## ordered Ga$_{0.2}$Al$_{0.8}$As$_{0.8}$Sb$_{0.2}$ (I$\bar{4}$m2)
mBEEF results
average volume per atom: 24.1 Å^3/atom

## L12 PtNi$_{3}$, +1.5% biaxial strain in the (001) plane
PBEsol results
average volume per atom: 11.8 Å^3/atom

## MnNiO2 (Cmmm)
r2SCAN results
remark: doubtful
average volume per atom: 9.9 Å^3/atom

## InSn intermetallic (P4/mmm), -2% uniaxial strain along [100]
SevenNet-0 (machine-learned potential) results
average volume per atom: 27.6 Å^3/atom

## ordered Cd$_{0.5}$Zn$_{0.5}$GeBi$_{2}$ (I$\bar{4}$), -1.5% biaxial strain in the (001) plane
PBEsol results
average volume per atom: 32.3 Å^3/atom

## LaIn$_{2}$BiTe$_{4}$ (lanthanum indium bismuth telluride) (P2/m), +3.6% biaxial strain in the (001) plane
SevenNet-l3i5 (machine-learned potential) results
average volume per atom: 37.3 Å^3/atom

## RuO$_{4}$ (ruthenium oxide) (C2/c)
MACE-MPA-0+D3(BJ) (machine-learned potential) results
average volume per atom: 15.5 Å^3/atom

## Ga3AlN3As (Pm)
r²SCAN-L results
average volume per atom: 13.7 Å^3/atom